Calculated properties

Calculations on the reaction Co(iPr-amd)2* + H* → Co(iPr-amd)* + HiPr-amd* on Co/Si-terminated CoSi(100) (HiPr-amd: N,N'-diisopropylacetamidine, iPr-amd: N,N'-diisopropylacetamidinate) with r2SCAN+rVV10//rev-vdW-DF2 (remark: this method puts whole depositions too far uphill; the energy of spin polarization is rev-vdW-DF2's; close to its periodic image, so may depend on the cell's size; the slab's lower magnetic state isn't used) yield a reaction energy (each species adsorbed separately) of -0.63 eV.